DFT results

r2SCAN gives Si5C7 (space group #8) a calculated band gap of 0.00 eV. PBE0@PBE gives CsCl-type potassium iodide a calculated band gap of 4.88 eV. As measured, KI (rocksalt, Fm-3m) has a band gap of 6.3 eV (80 K, direct, Γ15(3/2)-Γ1 interband threshold, optical absorption). HSE06@PBE predicts that CuPt-ordered AlGaAs2(11-20) (space group #160) (12.1-Å-thick slab) has a calculated band gap of 1.55 eV. LDA gives the (100) surface of Sb2BiBrI2 (space group P21) (8.7 Å film) a calculated band gap of 1.14 eV.